Mn3Si (Pmmn), (100) slab, 6.1 Å film
functional: PBEsol
remark: doubtful
E_vac − EF: 4.81 eV

Y5CuGa4 (P4/mmm), (101) slab, 13.7 Å film
functional: r²SCAN
E_vac − EF: 3.58 eV